First-principles data

Crystal  Space group  Case  Theory  Result
Pd-In compound PdIn₂  I4/mcm  -  r²SCAN  lowest optical-branch frequency at the BZ center (negative for an imaginary mode) 72.82 cm^-1
L10 PtCo  P4/mmm  -  LDA  lowest optical-branch frequency at the BZ center (negative for an imaginary mode) 169.0 cm^-1
barium strontium copper oxide (Ba₂SrCu₃O₆)  C2/m  biaxially strained by +0.8% in the (100) plane  PBEsol  lowest optical-branch frequency at the BZ center (negative for an imaginary mode) 101.9 cm^-1
Zn₂ScSbO₆  R3  uniaxial strain ε = +2.4% along [0001]  r²SCAN  lowest optical-branch frequency at the BZ center (negative for an imaginary mode) 94.60 cm^-1; mean clamped-ion dielectric constant 4.234; n_avg (long-wavelength limit, mean over directions) 2.058; Δn (ne − no) -0.009